DFT results

At the MACE-MPA-0+D3(BJ) (machine-learned potential) level, the (100) facet of orthorhombic SrO<sub>3</sub> (strontium oxide) [Aea2] (11.7 Å thin film) shows a surface energy of 0.58 J/m2. At the PBEsol level, the (10-11) facet of rhombohedral Ca<sub>4</sub>Se<sub>3</sub> (calcium selenide) [R-3m] (10.6 Å thin film) (remark: doubtful: the cells may differ in a second way, such as a distortion that only some of them made, so their differences needn't come from the stated change) shows a surface energy of 0.96 J/m2. According to LDA, the (100) surface of Sn5SSe4 [I4/mmm] (8.4 Å film) (remark: doubtful: it includes the strain energy of another functional's geometry) has a surface energy of 0.38 J/m2. At the PET-OMAD-S (machine-learned potential) level, the (101) surface of Mg2Pt [I4/mcm] (10.5 Å film) shows a surface energy of 1.14 J/m2.